KGdMo2O8 in P-1
functional: r2SCAN+U
shear modulus: 28 GPa
Young's modulus: 70 GPa

HfFeAl in Amm2
functional: r²SCAN
shear modulus: 88 GPa
Young's modulus: 216 GPa

BaCuS3 in P21
functional: r²SCAN
shear modulus: 15 GPa
Young's modulus: 40 GPa

IrLa3Ge2 in Pnma
functional: r²SCAN
shear modulus: 28 GPa
Young's modulus: 72 GPa

Al2Ca3Ge2 in Immm
functional: r²SCAN
shear modulus: 38 GPa
Young's modulus: 91 GPa

SbAs3Te6 in Cm
functional: r2SCAN+rVV10
shear modulus: 17 GPa
Young's modulus: 42 GPa

AlCu4Sc in Cmmm
functional: r²SCAN
shear modulus: 60 GPa
Young's modulus: 155 GPa

PbHgCa in P6_3mc
functional: r2SCAN+rVV10
shear modulus: 24 GPa
Young's modulus: 61 GPa

Ga2Rh5As in Pbam
functional: r²SCAN
shear modulus: 75 GPa
Young's modulus: 200 GPa

NaSbP2O8 in R-3
functional: r2SCAN+rVV10
shear modulus: 33 GPa
Young's modulus: 73 GPa

IrRa2O5 in Pnma
functional: r2SCAN+rVV10
shear modulus: 49 GPa
Young's modulus: 124 GPa

KSrFe4As4 in P4/mmm
functional: r²SCAN
shear modulus: 27 GPa
Young's modulus: 67 GPa

Al5Ge in Cmmm
functional: PBEsol
shear modulus: 20 GPa
Young's modulus: 54 GPa

perfluoropentacene (C22F14)
functional: r2SCAN+rVV10
shear modulus: 8 GPa
Young's modulus: 22 GPa

SnAlPt6 in P4/mmm
functional: r²SCAN
shear modulus: 82 GPa
Young's modulus: 219 GPa

Sc2Nb3Si3 in Cmcm
functional: r²SCAN
shear modulus: 91 GPa
Young's modulus: 226 GPa